Simulation summary

HISS predicts that Zn₈MoTa₃ in P3m1 has a density of states within about 0.4 eV of the Fermi level of 0.256 states/eV per atom.
r2SCAN gives a neutral Cr vacancy (4-fold site) in KCr3O8 in P-1 (36-atom cell, from the pure elements) a defect formation energy of 9.32 eV.
r2SCAN gives Al₂CuAsSe₂ in I4̄m2 a mean electron mass of 0.21 electron masses.
PBEsol gives a neutral copper vacancy defect (VCu) (next to 1 Au and 11 Cu) in Cu₄Au in Immm (35-atom cell, Cu-rich) a defect formation energy of 1.27 eV.
r2SCAN predicts that Fe2CoPtNi8 in P2/m has a density of states within about 0.4 eV of the Fermi level of 0.813 states/eV per atom, a spin polarisation near the Fermi level of -61.30 % and a largest spin moment on one atom of 3.072 μB.
HSEsol predicts that the CoTiP(010) surface in Pnma (5.3 Å film) has a density of states within about 0.2 eV of the Fermi level of 0.421 states/eV per atom.
r²SCAN+rVV10 predicts that palladium substituting for copper (PdCu) in CuNiSc in I4mm (1 in 9) has a density of states within about 0.4 eV of the Fermi level of 0.680 states/eV per atom.
PBEsol predicts that the RuCoYGe₂(100) surface in I4̄m2 (8.1 Å film) has a calculated band gap of 0.00 eV.
HSE06 gives Cr₂NbSe₂S₄ in Cm a largest spin moment on one atom of 3.033 μB.
HSE06 gives As substituting for P in PNO in I212121 (1 in 12) (remark: doubtful: two programs disagree under PBEsol) a substitution energy of 3.31 eV.
vdW-DF2 predicts that Sc substituting for Sr in layered perovskite Sr2RuO4 in I4/mmm (1 in 10) has a density of states within about 0.4 eV of the Fermi level of 0.495 states/eV per atom.
HSEsol gives the Zn₂GeTe₄(101) surface in I4̄2m (16.0 Å film) an electron affinity of 4.15 eV.
r2SCAN predicts that Mg substituting for Sc in Sc2IrCo in P4/mmm (1 in 16) has a lattice constant a of 4.509 Å, a lattice constant c of 3.159 Å, a mean distance from the doped site to its 8 nearest neighbours of 2.767 Å and a change in volume per atom of -0.708 %.
PBEsol+DMFT predicts that AlTiCl₆ in R3̄ has a largest lasting moment of a d shell in the paramagnet of 0.993 μB and a largest instantaneous moment of a d shell of 1.389 μB.
r²SCAN+SOC predicts that a neutral aluminum vacancy defect (VAl) (site 4 of 4) in Al₄Ag₂MoNb in Pmm2 (32-atom cell, from the pure elements) (remark: doubtful: it includes the strain energy of another functional's geometry) has a defect formation energy of 2.92 eV.
r²SCAN+D3(BJ)-ATM gives cadmium substituting for indium (CdIn) (site 3 of 3) in In₃N₂P in Cmc2₁ (1 in 12) a density of states within about 0.4 eV of the Fermi level of 0.120 states/eV per atom.
MACE-MPA-0 (machine-learned potential) predicts that the RhMn₄Ta₅(110) surface in P4/mmm (8.5 Å film) has a surface energy of 2.31 J/m².
MACE-MPA-0 (machine-learned potential) predicts that RhCs₄O₄ in I4/m (remark: not the ground state) has a volume of 25.7 Å³ per atom.
PBEsol predicts that Cu2HgGeS2Te2 in Fmm2 has a lowest optical phonon at the zone centre (negative if imaginary) of 26.30 cm⁻¹.
r²SCAN+rVV10 predicts that AlIn₃As₄ in Fmm2 has a mean electron mass of 0.05 electron masses.
PBEsol gives TlIr₂U₂ in P4/mbm a volume of 20.2 Å³ per atom.
PBEsol+D3 gives Ag6P2TeS7 in Pm a mean electron mass of 0.23 electron masses.
DD-r²SCANH predicts that zinc substituting for aluminum (ZnAl) in AlTlFr₂F₆ in Fm3̄m (1 in 4) has a calculated widest gap near the Fermi level of 5.590 eV and a largest spin moment on one atom of 0.112 μB.
HISS predicts that CsCaMnCl6 in C2 has a calculated widest gap near the Fermi level of 2.613 eV, a calculated gap between filled and empty levels of 2.539 eV and a largest spin moment on one atom of 3.902 μB.